DFT results

| compound | case | theory | remark | binding energy E_b of the iodine 3d5/2 level with respect to the vacuum level of the surface without adsorbates (calibrated to one measured line) [eV] |
|---|---|---|---|---|
| bare monoclinic HfO2(-111) | I atom (in I3Si; bonded to Si, and to Hf of the surface; one of 2 alike) of reacted SiI4 (split into I3Si (on Hf and O) and I (on Hf)), coverage 0.76 per nm² | PBEsol ΔSCF on r2SCAN+rVV10 geometries | its lab check passed, but had no case like this; other products may be lower | 625.94 |
| TiO2(101) (anatase, clean surface) | I atom (bonded to Hf, and to Ti of the surface; one of 3 alike) of intact adsorbed HfI4, surface coverage 0.86 nm⁻² | HSE06 ΔSCF on r2SCAN+rVV10 geometries | its lab check passed, but had no case like this | 624.44 |
| Cl-terminated Si0.5Ge0.5(100)-(2×1) (one Cl per dimer atom) | I atom (bonded to Ge of the surface) of reacted SiH2I2 (split into ClH2ISi (with Cl from the slab, with no bond to the surface) and I (on Ge)), surface coverage 0.82 nm⁻² | r2SCAN ΔSCF on r2SCAN+rVV10 geometries | its lab check passed, but had no case like this; one random arrangement of the alloy; other products may be lower | 624.96 |
| bare Cu2O(111) surface | I atom (bonded to Cu of the surface) of reacted SiH2I2 (split into H2ISi (on Cu and O) and I (on Cu)), surface coverage 0.81 nm⁻² | r2SCAN ΔSCF on r2SCAN+rVV10 geometries | its lab check passed, but had no case like this; another termination may be more stable; the surface is metastable, as it has a lower form; includes a rearrangement of the slab; other products may be lower | 624.34 |